Simulation summary

We ran r²SCAN on BaCu$_{2}$BiSb (Pmmn, #59) (remark: doubtful) and found that its density of states N(E) averaged over approximately E$_{F}$ ± 0.2 eV is 0.343 states/eV per atom. When CrNi2AuN (P4/mmm) is calculated with r²SCAN (remark: not the ground state; doubtful), the C$_{44}$ is 68.27 GPa, the Poisson's ratio (Hill) is 0.334, the longitudinal sound velocity v$_{l}$ (polycrystalline) is 5.258 km s⁻¹, the transverse acoustic velocity v$_{T}$ in polycrystalline form is 2.623 km s⁻¹ and the elastic Debye temperature θ$_{D}$ is 386.4 K.